With DFT-HSE06, we obtain for Cu4Cd2Ge2SeSTe6 (space group Cm, No. 8) an enthalpy of formation of -0.34 eV atom⁻¹.
Calculations on Cl_Se in niobium selenide Nb5Se4 (space group I4/m, No. 87) (sublattice concentration 1/12) with DFT-r2SCAN yield a D(E) averaged from about 0.4 eV below to about 0.4 eV above E_F of 0.525 states/eV per atom.
With DFT-PBEsol, we obtain for the (11-20) surface of Mo2Ru5 intermetallic (space group R-3m, No. 166) (slab thickness = 4.0 Å) an E_surf of 3.02 J/m^2.
Calculations on the rubidium gallium phosphide RbGaP (space group C2/m, No. 12) with DFT-PBEsol yield an enthalpy of formation of -0.40 eV atom⁻¹.
Calculations on Cu4Co2SiGeO10 (space group Cm, No. 8) with MS-PBEl yield a D(E) averaged from about 0.4 eV below to about 0.4 eV above E_F of 0.205 states/eV per atom, a spin polarization near the Fermi level of -6.60 % and a maximum spin magnetic moment on a single atom of 2.672 Bohr magnetons.
Calculations on Sc3Au2Cu intermetallic (space group P-3m1, No. 164) with TM yield a D(E) averaged from about 0.4 eV below to about 0.4 eV above E_F of 0.805 states/eV per atom.
Calculations on the (001) surface of RhAsP (space group P2_1/c, No. 14) (slab thickness = 8.2 Å) with DFT-PBEsol yield a work function φ of 4.97 eV.
With mBEEF, we obtain for the (001) surface of FrCdI3 (space group C2/m) (6.1 Å film) a CBM depth below vacuum of 2.65 eV.
Calculations on As substituting for Mn in L12 MnPt3 (space group Pm-3m) (1 in 8) with TM yield a D(E) averaged from about 0.4 eV below to about 0.4 eV above E_F of 0.761 states/eV per atom, a spin polarization near the Fermi level of 21.54 %, a net magnetic moment of the simulation cell (spin only) of 31.31 Bohr magnetons and a maximum spin magnetic moment on a single atom of 3.851 Bohr magnetons.
With DFT-PBEsol, we obtain for neutral V_Cl in a sheet of TeAsCl (calculated in a cell of 36 atoms) a thickness between the outermost atoms of 3.263 angstrom, an average outward relaxation of the first-neighbor shell around the defect of -0.035 angstrom and a maximum displacement of a host atom from its unrelaxed position of 0.150 angstrom.
Calculations on the (010) surface of AgCuNiSn intermetallic (space group Ama2, No. 40) (slab thickness = 8.9 Å) with MACE-MPA-0 (machine-learned potential) yield an E_surf of 0.72 J/m^2.
With r2SCAN+SOC, we obtain for a neutral Zr-on-Au antisite (site 1 of 2) in Zr3Ti3Au2 (space group Pmm2) (32-atom cell) a D(E) averaged from about 0.4 eV below to about 0.4 eV above E_F of 1.091 states/eV per atom.